Computed values

* TcK3C4N4O2 (#2), neutral vacancy on the K sublattice (6-fold site), 28-atom supercell: DFT-PBEsol (remark: doubtful) net spin magnetic moment per cell 0.110 μ_B, highest spin magnetic moment among all atomic sites 0.252 μ_B
* NaHF2 (Pnnm), neutral F vacancy, 32-atom cell: TASK net spin magnetic moment per cell 1 μ_B, highest spin magnetic moment among all atomic sites 0.120 μ_B
* Al3GaIn2P6 (#156), neutral vacancy on the P sublattice (site 1 of 6), 36-atom supercell: DFT-r2SCAN (remark: doubtful: the moment doesn't fit the electron count, so bands are partly filled on this k-mesh) net spin magnetic moment per cell 0.875 μ_B, highest spin magnetic moment among all atomic sites 0.103 μ_B
* SiO2 (silica) (#9), Br substituting for O (site 2 of 4), 1/24 substitution: DFT-PBEsol net spin magnetic moment per cell 1 μ_B, highest spin magnetic moment among all atomic sites 0.124 μ_B
* GaSF, I substituting for S in a sheet, 1/12 substitution: r²SCAN+D4 (remark: doubtful) net spin magnetic moment per cell 0.000 μ_B, highest spin magnetic moment among all atomic sites 0.000 μ_B
* CuSr2Si2O7 (#113), Bi substituting for Cu, 1/4 substitution: AM05+U net spin magnetic moment per cell 2 μ_B, highest spin magnetic moment among all atomic sites 0.687 μ_B
* Zn4HgTe5 (#119), neutral vacancy on the Zn sublattice (site 1 of 2), 30-atom supercell: DFT-HSE06 (remark: doubtful) net spin magnetic moment per cell 0.249 μ_B, highest spin magnetic moment among all atomic sites 0.026 μ_B
* MoSc2CaO6 (#146), N substituting for O (4-fold site), 1/24 substitution: DFT-r2SCAN net spin magnetic moment per cell 7 μ_B
* VCa2O3 (#12), Cr substituting for vanadium, 1/8 substitution: r²SCAN+rVV10 net spin magnetic moment per cell 1 μ_B, highest spin magnetic moment among all atomic sites 3.311 μ_B
* InCu2BSe4 (#82), Br substituting for Se, 1/20 substitution: DFT-PBEsol (remark: doubtful: the moment doesn't fit the electron count, so bands are partly filled on this k-mesh) net spin magnetic moment per cell 0.554 μ_B, highest spin magnetic moment among all atomic sites 0.132 μ_B
* cristobalite-like germanium diselenide (#122), Rh substituting for Ge, 1/10 substitution: DFT-HSE06 net spin magnetic moment per cell 1 μ_B, highest spin magnetic moment among all atomic sites 0.473 μ_B
* CdIn2S2Se2 (C2), neutral Cd vacancy, 35-atom cell: PBEsol+D3(BJ) net spin magnetic moment per cell 1.993 μ_B, highest spin magnetic moment among all atomic sites 0.471 μ_B
* β-yttrium disilicate, B substituting for Si, 1/6 substitution: r²SCAN+rVV10 net spin magnetic moment per cell 1 μ_B, highest spin magnetic moment among all atomic sites 0.553 μ_B
* AlMnSi (#62), neutral vacancy on the Si sublattice, 24-atom supercell: DFT-r2SCAN net spin magnetic moment per cell 4 μ_B, highest spin magnetic moment among all atomic sites 1.736 μ_B
* Ag3PdSc3O8 (#12), Hg substituting for Ag (site 2 of 2), 1/6 substitution: vdW-DF2 (remark: doubtful) net spin magnetic moment per cell 0.002 μ_B, highest spin magnetic moment among all atomic sites 0.001 μ_B
* MgV2O6 (C2/m), Ti substituting for V, 1 in 12: HISS net spin magnetic moment per cell 1 μ_B, highest spin magnetic moment among all atomic sites 0.695 μ_B
* Rb2MnCl4 (I4/mmm), O substituting for Cl (next to 1 Mn), 1 in 16: DFT-r2SCAN net spin magnetic moment per cell 1 μ_B, highest spin magnetic moment among all atomic sites 4.504 μ_B
* epsilon-InSe (P-6m2), Mo substituting for In (site 2 of 2), 1 in 16: DFT-r2SCAN net spin magnetic moment per cell 3 μ_B, highest spin magnetic moment among all atomic sites 2.079 μ_B
* Na6S2O9 (#139), N substituting for O (6-fold site), 1/18 substitution: DFT-r2SCAN net spin magnetic moment per cell 1 μ_B, highest spin magnetic moment among all atomic sites 0.615 μ_B
* SiWO5 (#15), Sb substituting for Si, 1/4 substitution: DFT (LDA) net spin magnetic moment per cell 0.998 μ_B, highest spin magnetic moment among all atomic sites 0.153 μ_B
* Al6P4AsSb (Pm), neutral P vacancy (site 2 of 4), 48-atom cell: DFT (LDA) net spin magnetic moment per cell 0.990 μ_B, highest spin magnetic moment among all atomic sites 0.055 μ_B
* SrMoO4 (strontium molybdate) (#14), vanadium substituting for Mo, 1/4 substitution: r²SCAN+rVV10 net spin magnetic moment per cell 1 μ_B, highest spin magnetic moment among all atomic sites 0.649 μ_B
* BiAlO3 (P4mm), Cd substituting for Al, 1 in 8: DFT-r2SCAN (remark: doubtful: the moment doesn't fit the electron count, so bands are partly filled on this k-mesh) net spin magnetic moment per cell 0.625 μ_B, highest spin magnetic moment among all atomic sites 0.059 μ_B
* Ba3NiN2O (P4/mmm), neutral Ba interstitial, 28-atom cell: DFT-r2SCAN net spin magnetic moment per cell 6 μ_B, highest spin magnetic moment among all atomic sites 1.029 μ_B
* BaVO3Cl (Pnma), N substituting for O (2-fold site), 1 in 24: DFT-PBEsol net spin magnetic moment per cell 1 μ_B, highest spin magnetic moment among all atomic sites 0.407 μ_B
* 2H-CuYO2, W substituting for Cu, 1/8 substitution: DFT-PBEsol net spin magnetic moment per cell 1 μ_B, highest spin magnetic moment among all atomic sites 0.390 μ_B
* TiTlCs2Cl6 (#148), Te substituting for Cl, 1/18 substitution: r²SCAN+D3(BJ) net spin magnetic moment per cell 2 μ_B, highest spin magnetic moment among all atomic sites 0.869 μ_B
* Al2ScN3 (#8), C substituting for N (site 2 of 6), dopant: C, 16.7%: SCAN (remark: doubtful) net spin magnetic moment per cell 0.250 μ_B, highest spin magnetic moment among all atomic sites 0.075 μ_B
* α-AgGaO2 (R-3m), Cr substituting for Ga, 25% Cr: HLE16 net spin magnetic moment per cell 3 μ_B, highest spin magnetic moment among all atomic sites 3.280 μ_B
* LuLa3O6 (#6), neutral vacancy on the La sublattice (site 2 of 3), 30-atom supercell: DFT-r2SCAN (remark: doubtful) net spin magnetic moment per cell 3 μ_B
* AlInCu2S2Se2 (#5), As substituting for Se, 1/10 substitution: DFT-PBEsol (remark: doubtful) net spin magnetic moment per cell 0.439 μ_B, highest spin magnetic moment among all atomic sites 0.057 μ_B
* Ba2LuSbO6 (Fm-3m), neutral Sb vacancy, 40-atom cell: DFT-PBEsol (remark: doubtful) net spin magnetic moment per cell 0.185 μ_B, highest spin magnetic moment among all atomic sites 0.030 μ_B